Simulation summary

## theta-Al₂O₃ (C2/m), N_O–v_Al center, charge -3, spin 1/2, on the Al site with 4 O at a mean 1.77 Å and the O site with 3 Al at a mean 1.83 Å, about Cs symmetry, nucleus: Al with 6 O at 1.80 to 2.08 Å, part of the defect, 6.52 Å from the atom with the most spin
DD-PBE0 on HSE06 geometries results
remark: the isotropic part lacks core polarization
isotropic hyperfine parameter a for ²⁷Al: 0.00 MHz
axial part b of the aluminum-27 hyperfine interaction (A∥ = A_iso + 2b): 0.07 MHz

## AlN, Mg_Al–v_N center, charge +1, spin 1/2, about Cs symmetry, nucleus: Al with 4 N at 1.84 to 1.90 Å, 3.16 Å from the atom with the most spin
r2SCAN on HSE06 geometries results
remark: the isotropic part lacks core polarization
isotropic hyperfine parameter a for ²⁷Al: 6.87 MHz
axial part b of the aluminum-27 hyperfine interaction (A∥ = A_iso + 2b): 0.29 MHz